First-principles data

crystal  space group  functional  remark  electron effective mass m* [m_0]
Cd$_2$Hg$_4$SeS$_5$  P1, No. 1  DFT (r2SCAN)  doubtful: the gap is so narrow that the bands may be inverted  0.03
MgBePb2P4  I-4  DFT (PBEsol)  doubtful: the gap is so narrow that the bands may be inverted  0.21